We ran HSE06 on Pb on In's site in InAl3As4 (P-43m) (an ordered alloy, with the pure elements as reservoirs) (remark: not checked against measurements) and found that its defect formation enthalpy with the Fermi energy at midgap is 1.38 eV, its favoured charge state with the Fermi energy at the middle of the band gap is 1 e, its defect formation energy at the valence band maximum (q = +1) is 0.31 eV, its defect formation energy at the valence band maximum (q = 0) is 1.83 eV and its defect formation energy at the valence band maximum (q = -1) is 3.71 eV.

We ran PBEsol on HSE06 geometries on a Si vacancy with added 3 H (charge 0; spin moment 1 μB; 2.9 Å into the Si0.75Ge0.25 from the Si0.75Ge0.25/SiO2 interface at the channel's upper face; nearest its centre are H at 1.0 Å, H at 1.2 Å and H at 1.2 Å) in a stack of HfO2/SiO2 on Si0.75Ge0.25(001) strained to Si (remark: atoms' shifts narrowly missed their lab check; one small model of the interface; the alloy is an ordered stand-in) and found that its defect-induced Ge 2p core-level binding-energy shift without final-state effects, for an individual atom 4.6 Å from the defect centre is 0.01 eV, its defect-induced O 1s core-level binding-energy shift without final-state effects, for an individual atom 4.6 Å from the defect centre is 0.00 eV and its defect-induced Si 2p core-level binding-energy shift without final-state effects, for an individual atom 4.8 Å from the defect centre is -0.01 eV.

We ran r²SCAN ΔSCF on r²SCAN+rVV10 geometries on a W atom (in C6O6W; bonded to 6 C) of reacted W(CO)6 (turned into C6H2NO6W (with NH2 from the slab, on Hf)) on HfO2(001) (monoclinic, aminated, 3.8 bridging NH2 + 3.8 bridging OH per nm²) (0.95 nm⁻² coverage) (remark: its lab check passed, but had no case like this; the surface is metastable, as it has a lower form; its calibration, in a metal, may not carry over; other products may be lower; less sure for a transition metal in a compound) and found that its W 4f7/2 core ionization energy (relative to the vacuum level of the surface with no adsorbate, calibrated using one experimental peak) is 35.87 eV.

We ran PBE0-D3(BJ)/SMD//B3LYP-D4 on Zr-N scission by HF2⁻ at an oxidized Zr nitride surface (aqueous, cluster model Zr(OH)3-NHZr(OH)3) (3 additional explicit water molecules, 1 M etchant, pathway in which the metal first binds the incoming group) (remark: this method missed its lab check; the metal has fewer neighbors than in many solids, so may react far more easily than its film; the metal may hold too few waters; ωB97M-V's barriers on metals are below measured ones; forms with a further bridge, which can be much lower, were left out) and found that its ΔG‡ at 25 °C (maximum rise in G from the reactants or any prior minimum) is 61.3 kJ/mol and its log10 k (Eyring, per bond, k in s⁻¹, 25 °C, 1 M etchant) is 2.1.

We ran PBEsol on r²SCAN geometries on Rh migration by the interstitial mechanism in W (Pm-3n) (remark: not checked against measurements) and found that its dissolution energy of Rh at the rate-limiting saddle point (reference: bulk rhodium) is 7.02 eV.

We ran r2SCAN on a-In-Ga-O (In:Ga = 1:2) containing an F_i defect (charge: -1, species: fluoride, F neighbors: Ga 1.98 Å, In 2.17 Å, In 2.29 Å) (remark: a learned potential made the glass) and found that its harmonic wavenumber of the highest localised defect vibration (host immobilised) is 441 1/cm and its net atomic charge of that F from Bader analysis is -0.80 e.

When Al on Ga's site with added H near the interface of amorphous Al2O3 on β-Ga2O3(-201) (site 0.5 Å deep in the β-Ga2O3 layer from interface 1) is calculated with r2SCAN (remark: one site in one model; shallow levels aren't counted), the stable charge across the gap of β-Ga2O3 is 1 e.

We ran HSE06 on a rhodium substitutional on gallium in GaP (net magnetization 0 μB (q = +2), 1 μB (q = +1)) (remark: such values missed their lab check) and found that its Franck–Condon energy EFC in final charge state +2, from the ground-state geometry of initial charge state +1 is 0.18 eV, its Huang–Rhys factor S for relaxation in charge state +2 from the geometry of charge state +1 is 9.8, its ħω_eff, charge state q = +2, along the +2/+1 configuration coordinate is 17 meV, its Franck–Condon energy EFC in final charge state +1, from the ground-state geometry of initial charge state +2 is 0.21 eV, its Huang–Rhys factor S for relaxation in charge state +1 from the geometry of charge state +2 is 10 and its ħω_eff, charge state q = +1, along the +2/+1 configuration coordinate is 18 meV.

We ran r2SCAN on cation-codoped polar orthorhombic HfO2 containing Si (6.25% of cation sites) and Ti (6.25% of cation sites) (fully relaxed Hf28Si2Ti2O64 supercell, one special quasi-random structure) (remark: not checked against measurements; the polar phase is strongly distorted) and found that its mean optical dielectric constant is 4.68.

When adsorbed CH3CH2I on Ru(0001) bearing 2.9 preadsorbed trimethylenemethane (tmm) units per nm² (1.02 nm² cell, tmm: trimethylenemethane) is calculated with rev-vdW-DF2, the net Bader charge of the adsorbate is 0.02 e, the work-function difference between the surface with and without the adsorbate is -0.13 eV and the highest harmonic vibrational frequency of the adsorbate is 3069 1/cm.

When a Ga atom (bonded to 4 O; 3.22 Å from the defect) at interstitial H (charge +1; as a hydroxyl; nearest metals Ga at 2.5 Å, In at 2.6 Å, In at 2.8 Å, In at 2.8 Å and In at 3.1 Å) in amorphous indium gallium zinc oxide with an atomic ratio of In:Ga:Zn = 2:3:1 is calculated with r2SCAN (remark: such values missed their lab check; a learned potential made the glass), the NQCC C_Q for Ga-71 is 14.9 MHz and the electric field gradient asymmetry parameter is 0.76.

We ran HSE06 ΔSCF on HSE06+D3(BJ) geometries on an O atom (bonded to 3 Hf at 2.03 to 2.19 Å; 4.4 Å from the defect's centre; 6.6 Å into the amorphous HfO2 from the interface) at an O vacancy (charge +2; 5.1 Å into the amorphous HfO2 from the interface) in a stack of amorphous HfO2 on single-layer MoS2 (remark: atoms' shifts narrowly missed their lab check; one small model of the interface; includes a wider rearrangement of the stack) and found that its ΔEB(O 1s) referenced to the average line position inside the a-HfO2 layer without the defect is 0.44 eV.

We ran HSE06 on a carbon substitutional on silicon paired with a carbon substitutional on silicon in beta-Si3N4 (minimum-energy configuration at every charge state) (remark: the pair may not be bound; its two charges lie on unlike sites or axes; not checked against measurements) and found that its (2-/0) level relative to the valence band maximum is 3.21 eV, its shift per unit pressure of the (0/-2) defect level measured from the valence band edge, ET − EV is 6 meV/GPa and its pressure coefficient of the (0/-2) transition level relative to the conduction band, as depth below the CBM is 7 meV/GPa.

When an In atom (bonded to 5 O; 3.84 Å from the defect) at an O vacancy holding one H (charge -1; as H on metal; the missing O was bonded to 2 In and 1 Ga; nearest metals In at 1.6 Å, Ga at 1.8 Å, In at 2.2 Å, In at 3.5 Å and In at 3.5 Å) in amorphous In-Ga-O with In:Ga = 2:1 is calculated with r2SCAN (remark: not checked against measurements; a learned potential made the glass; it may ionize in a larger cell; metals trap two of the electrons, and in HSE06 such forms are almost never as stable as charge +1; without the cell's charged background, about 0.2 eV higher per unit of positive charge; with the core hole its sign may differ), the In 1s XPS binding energy shift (initial-state approximation) referenced to the mean of all In sites in the defect-free film is 0.00 eV and the defect-induced initial-state shift in the In 1s binding energy of the same atom is -0.08 eV.

We ran r²SCAN+rVV10 on the reaction Si-H + CH3OH → Si-OCH3 + H2 of one molecule with one Si-H bond in hydrogenated amorphous silicon, with 10% H (modelled as H12Si108) (at one 1.5 Å bond picked as typical, with the attacked Si bonded to H at 1.50, Si at 2.33, Si at 2.35 and Si at 2.48 Å, and the leaving H to 1 Si, in the product) (remark: a learned potential made the glass) and found that its Bader atomic charge Q of the attacked silicon centre is 0.75 e and its Bader effective charge of the O atom originating from the molecule is -1.37 e.

We ran PBEsol ΔSCF on r²SCAN+rVV10 geometries on a B atom (in B2H6; bonded to 3 H, and to N of the surface) of reacted B2H6 (rearranged) on clean AlN(10-10) surface (1.08 nm⁻² coverage) (remark: not checked against measurements; other products may be lower) and found that its B 1s core-level shift (CLS) from the line of B with bonds to 4 H and to B in gas-phase B2H6 is -1.94 eV.

We ran r²SCAN on HSE06 geometries on an aluminum substitutional on hafnium paired with a nitrogen substitutional on oxygen in HfZrO4 (Pc) (polar orthorhombic phase, Hf and Zr in alternate (001) planes, charge -1, spin 1/2, on the O site with 2 Hf and 1 Zr at a mean 2.11 Å, about C1 symmetry, nucleus: O with 1 Al at 1.99 Å, 1 Hf at 2.01 Å and 1 Zr at 2.14 Å, 2.64 Å from the atom with the most spin) (remark: this charge is never the stable one; in a test radical the isotropic part was over 25% off the all-electron value) and found that its ¹⁷O isotropic hyperfine coupling constant is -9.43 MHz and its anisotropic ¹⁷O hyperfine coupling constant b (A∥ = a + 2b) is -4.98 MHz.

When ZnTe (F-43m) (under (111)[-1-12] shear, all other stress components relaxed) is calculated with PBEsol (remark: the same calculation in r2SCAN missed its lab check), the ideal shear strength τ_max (first peak of true stress vs. strain) is 6.39 GPa.

We ran optB88-vdW//rev-vdW-DF2 on the surface reaction SiI2(CH3)2_ads → SiI2CH3_ads + CH3_ads over Cu(111) (remark: not checked against measurements) and found that its reaction energy for separately adsorbed reactants and products is 1.16 eV.

We ran r²SCAN molecular dynamics on one impact of a neutral 5 eV H atom on initially bare Si(100), with buckled dimers (p(2×2)), after adding 13.5 F per nm² (incident along the normal, aimed at a point 0.1 Å from the highest Si atom, on a line that passes 1.30 Å from F 0.8 Å above the top and 1.50 Å from F 0.6 Å above the top, slab at 0 K, depths below the host's highest atom, negative above it) (remark: one trajectory, not a mean) and found that its projectile depth after 12.7 fs is -1.74 Å, its projectile depth after 14.8 fs is -2.17 Å, its projectile depth after 16.9 fs is -2.59 Å, its projectile depth after 19.1 fs is -3.02 Å, its projectile depth after 21.2 fs is -3.45 Å and its projectile depth after 23.4 fs is -3.88 Å.

When an O atom (bonded to 2 Ga and 1 Zn; 3.37 Å from the defect) at an O vacancy (charge +2; the missing O was bonded to 4 Zn; nearest metals Zn at 1.8 Å, Zn at 2.1 Å, Zn at 2.4 Å, Zn at 2.5 Å and Ga at 3.0 Å) in amorphous Ga-Zn-O with Ga:Zn = 1:1 is calculated with r2SCAN (remark: not checked against measurements; a learned potential made the glass; without the cell's charged background, about 0.2 eV higher per unit of positive charge; with the core hole its sign may differ), the O 1s XPS binding energy shift (initial-state approximation) referenced to the mean of all O sites in the defect-free film is -0.04 eV and the defect-induced initial-state shift in the O 1s binding energy of the same atom is -0.25 eV.

When the reaction O-SiHMe(OEt)* + H2O → O-SiHMe(OH)* + EtOH (co-reactant's ligand exchange; following O-H* + SiHMe(OEt)2 → O-SiHMe(OEt)* + EtOH; the grafted Si is bonded to one O of the surface) on α-cristobalite SiO2(101) with 4.9 single silanols per nm² (1.63 nm² cell) is calculated with HSE06-D3(BJ)//r²SCAN+rVV10 (remark: not checked against measurements), the energy of adsorption of the unreacted species (exothermic taken as negative) is -0.77 eV, the ΔE from infinitely separated reactants to infinitely separated products is 0.06 eV, the reaction energy from separated reactants to separated products at the most favorable site found is 0.01 eV, the reaction energy ΔEr before product desorption, referenced to the separated reactants is -0.78 eV and the energy required to desorb the gaseous product is 0.84 eV.

When a bromine substitutional on sulfur in 3R-MoS2 (Wyckoff 3a site, 3-fold coordinated by Mo, mean neighbour distance 2.40 Å) is calculated with DD-RSH-CAM (remark: this method missed its lab check), the highest thermodynamically stable charge state is 1 e.

We ran r²SCAN+rVV10 on a free-standing (010) film of 10 cation layers cut from β (C2/m) Ga2O3 (indexed on a 12.2 × 3.0 × 5.8 Å cell, with 2 × (O replaced by 2 Cl) on each face per 69 Å² cell) (remark: not checked against measurements) and found that its interlayer spacing between cation layers 1 and 2 (numbered from the surface, averaged over both faces) is 1.744 Å, its interlayer spacing between cation layers 2 and 3 (numbered from the surface, averaged over both faces) is 1.430 Å, its interlayer spacing between cation layers 3 and 4 (numbered from the surface, averaged over both faces) is 1.585 Å, its interlayer spacing between cation layers 4 and 5 (numbered from the surface, averaged over both faces) is 1.483 Å and its interlayer spacing between cation layers 5 and 6 (numbered from the surface, averaged over both faces) is 1.553 Å.

We ran r²SCAN ΔSCF on r²SCAN+rVV10 geometries on a Ta atom (in F4Ta; bonded to 4 F, and to 2 Si of the surface) of reacted TaF5 (split into F4Ta (on Si and Ti) and F (on Ti)) on bare C54-phase TiSi2(001) (0.64 nm⁻² coverage) (remark: not checked against measurements; the thin slab distorts; the surface is metastable, as it has a lower form; other products may be lower; less sure for a transition metal in a compound) and found that its shift in Ta 4f7/2 core ionisation energy (binding energy plus adsorbate-free surface work function) relative to tantalum attached to 5 F in TaF5 gas is -7.68 eV, its Ta 4f7/2 binding-energy shift excluding final-state relaxation, with the pre-adsorption surface work function added (reference: Ta bonded to 5 F in gas-phase TaF5) is -3.31 eV and its final-state (FS) term of the Ta 4f7/2 CLS (ref. Ta bound to 5 F in TaF5 gas, adsorbate-free surface WF added) is -4.37 eV.

When a V_Ge center in the near-interface region of SiO2-on-Si0.75Ge0.25(110) with Si0.75Ge0.25 strained in plane to Si (2.8 Å into the Si0.75Ge0.25 from interface 1, at a site bonded to 4 Si, Fermi level at the VBM of Si0.75Ge0.25, against Ge) is calculated with HSE06 (remark: one site in one model; the defect moves or rebonds away from this site; not checked against measurements), the formation energy (q = +2) is 4.46 eV.

We ran r2SCAN on Br at a vacancy trap on the W sublattice of WC (P-6m2) (Br with 6 C and 2 W neighbors) and found that its QTAIM atomic charge q(Br) is 0.14 e and its V_Bader(Br) is 14.1 Å^3.

We ran r²SCAN+rVV10 on the reaction Cl(g) → Cl(surface) on Cl-adsorbed Au(100) (θ = 8.9 Cl/nm², initially adsorbate-free surface) (1.34 nm² surface cell) (remark: this method missed its lab check; a rebuilt layer, which a real surface needn't reach) and found that its mean reaction energy between zero coverage and this coverage is -2.48 eV.

We ran optB88-vdW//rev-vdW-DF2 on the reaction MoCp(CO)2(NO)* → Mo(CO)2(NO)* + (Cp)* on Mo(321) precovered with 10.8 NH per nm² (1.67 nm² cell) (remark: the same calculation in rev-vdW-DF2 missed its lab check on clean surfaces' barriers; the barrier may be far too high, as the path may not begin at the reactant's lowest pose; only an estimate, as no saddle converged; it binds differently on the clean surface; the clean surface's value is doubtful) and found that its change in transition-state energy from the clean surface, with both energies relative to the gas is 5.21 eV.

We ran DD-RSH-CAM on a cadmium substitutional on scandium in ScAl7N8 (Cm) (alloy with ordered site occupancies) (remark: this method missed its lab check on levels) and found that its zero-phonon transition energy for electron capture by the q = 0 defect is 4.28 eV, its Franck–Condon relaxation energy on electron trapping by the 0 charge state is 0.71 eV, its mean phonon energy ħω for electron capture at q = 0 is 73 meV, its Huang–Rhys factor S (lower bound, electron capture, q = 0) is 9.7, its classical barrier for nonradiative electron capture in the 0 charge state is 4.46 eV and its luminescence band maximum for radiative capture of an electron by the defect with charge 0 is 3.57 eV.

When SiH3Cl* dissociation into SiH3* and Cl* on Si-terminated CoSi2(111) with 5.4 preadsorbed Co atoms per nm² (surface cell area 1.12 nm²) is calculated with harmonic transition-state theory on rev-vdW-DF2 (remark: this method missed its lab check on clean surfaces' barriers; the barrier may be too low, as DFT didn't follow the whole path), the lg(k_rev/s⁻¹) at 300 °C, site-normalised, unit coverages is 3.6 and the log10 of the reactive sticking coefficient at 300 °C is 0.0.

When an In atom (neighbours O at 2.11, 2.20, 2.20 and 2.23 Å; H at 1.80 Å; nearest metal In at 3.14 Å; 1.8 Å from the defect) at an O vacancy holding one H (charge +1; as H on metal; the missing O was bonded to 3 In and 1 Zn; nearest metals In at 2.3 Å, In at 2.4 Å, In at 2.4 Å, Zn at 2.7 Å and In at 2.9 Å) in amorphous In-Zn oxide (In:Zn = 2:1) is calculated with LAK on r²SCAN geometries (remark: such values missed their lab check, which had only other elements; a learned potential made the glass; the structure isn't a minimum in HSE06; includes a lasting rearrangement of the glass), the ¹¹⁵In NMR quadrupolar coupling parameter C_Q is -233 MHz and the electric field gradient asymmetry parameter is 0.30.